First-principles data

r²SCAN gives In2NiPt2SbZr3 (Imm2) a mass per unit volume of 9.47 g/cm3, an energy relative to competing phases of 33 meV/atom, a cohesive energy per atom of 5.38 eV/atom and a DOS at the Fermi level of 0.60 per eV per atom.